First-principles data

harmonic transition-state theory on r²SCAN+rVV10//rev-vdW-DF2 gives the SiH$_{2}$I$_{2}$* → SiHI$_{2}$* + H* step on Ni-terminated δ-Ni$_{2}$Si(100), indexed with b < a < c, at an I precoverage of 5.7 nm⁻² (periodic surface cell of 1.05 square nanometres) (remark: the same calculation in rev-vdW-DF2 missed its lab check on clean surfaces' barriers; an adsorbed state may be short-lived) a log10(k$_{f}$/s⁻¹) at 200 °C of 11.1, a log10(k$_{f}$/s⁻¹) at 300 °C of 11.4 and a log10(k$_{f}$/s⁻¹) at 400 °C of 11.7.

harmonic transition-state theory on r²SCAN+rVV10//rev-vdW-DF2 gives the reaction Co(iPr-amd)2* → Co(iPr-amd)* + iPr-amd* on Si-terminated CoSi2(111) precovered with 5.4 Cl per nm² (1.49 nm² cell, iPr-amd: N,N'-diisopropylacetamidinate) (remark: the same calculation in rev-vdW-DF2 missed its lab check on clean surfaces' barriers; includes a transfer of charge that depends on the cell, and is probably overstated; a lower path may have been missed; may be too fast, as any rise to the separated fragments isn't counted; may be bound too weakly, as this method favours another spin) a log10(k$_{f}$/s⁻¹) at 200 °C of -14.5, a log10(k$_{f}$/s⁻¹) at 300 °C of -10.1 and a log10(k$_{f}$/s⁻¹) at 400 °C of -6.9.

harmonic transition-state theory on rev-vdW-DF2 predicts that MoO$_{2}$Br$_{2}$(ads) → MoOBr$_{2}$(ads) + O(ads) on Mo(110) at a B precoverage of 23.2 nm⁻² (periodic surface cell of 1.12 square nanometres) (remark: this method missed its lab check on clean surfaces' barriers; a ligand has nearly left the adsorbed molecule; may be too fast, as any rise to the separated fragments isn't counted) has a log10(k$_{f}$/s⁻¹) at 200 °C of 9.4, a log10(k$_{f}$/s⁻¹) at 300 °C of 10.0 and a log10(k$_{f}$/s⁻¹) at 400 °C of 10.4.

harmonic transition-state theory on RPBE//rev-vdW-DF2 gives the reaction MoHCp2* → MoH(Cp)* + (Cp)* on Mo/Si-terminated tetragonal MoSi2(110) a log10(k$_{f}$/s⁻¹) at 200 °C of 8.1, a log10(k$_{f}$/s⁻¹) at 300 °C of 8.9, a log10(k$_{f}$/s⁻¹) at 400 °C of 9.6 and a base-10 logarithm of the per-site reverse rate constant in s⁻¹ at 300 °C and unit coverages of 5.0.

harmonic transition-state theory on RPBE//rev-vdW-DF2 gives IrF$_{6}$(ads) → IrF$_{5}$(ads) + F(ads) on Ir(211) at a Si precoverage of 3.7 nm⁻² (periodic surface cell of 1.09 square nanometres) (remark: it may split as it lands; may be too fast, as any rise to the separated fragments isn't counted; further bonds break past the saddle) a log10(k$_{f}$/s⁻¹) at 200 °C of 13.0, a log10(k$_{f}$/s⁻¹) at 300 °C of 13.0 and a log10(k$_{f}$/s⁻¹) at 400 °C of 13.0.

harmonic transition-state theory on optB88-vdW//rev-vdW-DF2 gives the elementary step *N$_{2}$H$_{4}$ → 2 *NH$_{2}$ on Rh(211) in the presence of 9.4 preadsorbed NH species per nm² (periodic surface cell of 1.07 square nanometres) (remark: the same calculation in rev-vdW-DF2 missed its lab check on clean surfaces' barriers; the barrier may be too high, as the path starts above the reactants' lowest state; the layer rearranges into a higher form than its reference, and a lower one may exist) a log10(k$_{f}$/s⁻¹) at 200 °C of 3.8, a log10(k$_{f}$/s⁻¹) at 300 °C of 5.3, a log10(k$_{f}$/s⁻¹) at 400 °C of 6.4 and a base-10 logarithm of the per-site reverse rate constant in s⁻¹ at 300 °C and unit coverages of -6.0.

harmonic transition-state theory on r²SCAN+rVV10//rev-vdW-DF2 gives the elementary step Al(C$_{2}$H$_{5}$)$_{3}$Cl* + NiCl* → Al(C$_{2}$H$_{5}$)$_{2}$Cl* + Ni(C$_{2}$H$_{5}$)Cl* on Al-terminated NiAl(100) (remark: the same calculation in rev-vdW-DF2 missed its lab check on barriers; the saddle is only one stage's, and another may be higher; DFT didn't follow the whole path) a 200 °C forward rate constant per site at unit coverages, log10(k/s⁻¹) of 7.8, a 300 °C forward rate constant per site at unit coverages, log10(k/s⁻¹) of 8.6, a 400 °C forward rate constant per site at unit coverages, log10(k/s⁻¹) of 9.1 and a base-10 logarithm of the per-site reverse rate constant in s⁻¹ at 300 °C and unit coverages of 1.2.

harmonic transition-state theory on optB88-vdW//rev-vdW-DF2 gives the fragmentation of surface-bound SiH$_{3}$N(CH$_{3}$)$_{2}$ into N(CH$_{3}$)$_{2}$ and SiH$_{3}$ adsorbates on NiSi(010) (Ni and Si in the terminating layer, unit cell edges b < a < c) (remark: the same calculation in rev-vdW-DF2 missed its lab check on barriers) a log10(k$_{f}$/s⁻¹) at 200 °C of 10.4, a log10(k$_{f}$/s⁻¹) at 300 °C of 11.1, a log10(k$_{f}$/s⁻¹) at 400 °C of 11.5 and a log10 of the reactive sticking coefficient at 300 °C of 0.0.

harmonic transition-state theory on rev-vdW-DF2 predicts that the reaction Cu(CH$_{3}$N(CH$_{3}$)CH$_{2}$C(CH$_{3}$)O)* → Cu* + CH$_{3}$N(CH$_{3}$)CH$_{2}$C(CH$_{3}$)O* on Al/Cu-terminated θ-CuAl$_{2}$(101) (remark: this method missed its lab check on barriers; the saddle has no imaginary mode on a rigid slab; the barrier may be too low, as DFT didn't follow the whole path; an earlier saddle may be higher) has a log10(k$_{f}$/s⁻¹) at 200 °C of 7.3, a log10(k$_{f}$/s⁻¹) at 300 °C of 8.2, a log10(k$_{f}$/s⁻¹) at 400 °C of 8.9 and a base-10 logarithm of the per-site reverse rate constant in s⁻¹ at 300 °C and unit coverages of 6.1.

harmonic transition-state theory on r²SCAN+rVV10//rev-vdW-DF2 gives the reaction TiI* → Ti* + I* on Al-terminated γ-TiAl(110) precovered with 17.5 Al per nm² (periodic surface cell of 1.37 square nanometres) (remark: the same calculation in rev-vdW-DF2 missed its lab check on clean surfaces' barriers; the slab's lower magnetic state isn't used) a log10(k$_{f}$/s⁻¹) at 200 °C of 0.6, a log10(k$_{f}$/s⁻¹) at 300 °C of 2.6, a log10(k$_{f}$/s⁻¹) at 400 °C of 4.1 and a base-10 logarithm of the per-site reverse rate constant in s⁻¹ at 300 °C and unit coverages of 8.4.

harmonic transition-state theory on RPBE//rev-vdW-DF2 gives the surface reaction AlCl3(ads) → AlCl2(ads) + Cl(ads) on RhAl(110) (Al/Rh termination, Al precoverage 15.8 nm⁻²) (supercell area of 1.01 nm²) (remark: the surface itself rearranges; may be too fast, as any rise to the separated fragments isn't counted) a log10(k$_{f}$/s⁻¹) at 200 °C of 11.7, a log10(k$_{f}$/s⁻¹) at 300 °C of 11.9, a log10(k$_{f}$/s⁻¹) at 400 °C of 12.0 and a log10 of the reactive sticking coefficient at 300 °C of 0.0.

harmonic transition-state theory on r²SCAN+rVV10//rev-vdW-DF2 gives the reaction SiHCl* → SiCl* + H* on Co/Si-terminated CoSi(100) precovered with 13.7 Si per nm² (1.17 nm² cell) (remark: the same calculation in rev-vdW-DF2 missed its lab check on clean surfaces' barriers; the surface itself rearranges; the slab's lower magnetic state isn't used) a log10(k$_{f}$/s⁻¹) at 200 °C of 8.0, a log10(k$_{f}$/s⁻¹) at 300 °C of 8.9, a log10(k$_{f}$/s⁻¹) at 400 °C of 9.5 and a base-10 logarithm of the per-site reverse rate constant in s⁻¹ at 300 °C and unit coverages of 3.1.

harmonic transition-state theory on rev-vdW-DF2 gives the reaction Ru(CH2CHCHCH2)(PhEt)* → Ru(CH2CHCHCH2)* + PhEt* on Ru(10-11) (PhEt: ethylbenzene) (remark: this method missed its lab check on barriers; an adsorbate's ring lies on the surface, and has nearly left its metal) a log10(k$_{f}$/s⁻¹) at 200 °C of 11.3, a log10(k$_{f}$/s⁻¹) at 300 °C of 11.5 and a log10(k$_{f}$/s⁻¹) at 400 °C of 11.6.

harmonic transition-state theory on optB88-vdW//rev-vdW-DF2 gives the reaction AlH3(N(CH3)3)* → AlH2(N(CH3)3)* + H* on Al/Sc-terminated Al3Sc(111) precovered with 3.4 N(CH3)2 per nm² (periodic surface cell of 1.16 square nanometres) (remark: the same calculation in rev-vdW-DF2 missed its lab check on clean surfaces' barriers; the layer rearranges into a higher form than its reference, and a lower one may exist; an adsorbed state may be short-lived; may be too fast, as any rise to the separated fragments isn't counted) a log10(k$_{f}$/s⁻¹) at 200 °C of 12.2, a log10(k$_{f}$/s⁻¹) at 300 °C of 12.4 and a log10(k$_{f}$/s⁻¹) at 400 °C of 12.5.

harmonic transition-state theory on RPBE//rev-vdW-DF2 predicts that dissociation of adsorbed SiH$_{4}$ into SiH$_{3}$* and H* on the Ru/Si-terminated (110) surface of CsCl-type RuSi at a Cl precoverage of 8.2 nm⁻² (periodic surface cell of 0.97 square nanometres) (remark: the surface itself rearranges; the layer has a lower arrangement that the search missed; the layer rearranges into a higher form than its reference, and a lower one may exist; the search may have missed a lower arrangement of the layer; the reactant is unbound in this method, so this means little) has a log10(k$_{f}$/s⁻¹) at 200 °C of 9.0, a log10(k$_{f}$/s⁻¹) at 300 °C of 9.7 and a log10(k$_{f}$/s⁻¹) at 400 °C of 10.2.

harmonic transition-state theory on RPBE//rev-vdW-DF2 predicts that SiHF$_{2}$* → SiF$_{2}$* + H* on Si-terminated HfSi(210) (b < c < a) has a log10(k$_{f}$/s⁻¹) at 200 °C of 10.2, a log10(k$_{f}$/s⁻¹) at 300 °C of 10.7, a log10(k$_{f}$/s⁻¹) at 400 °C of 11.0 and a base-10 logarithm of the per-site reverse rate constant in s⁻¹ at 300 °C and unit coverages of 11.7.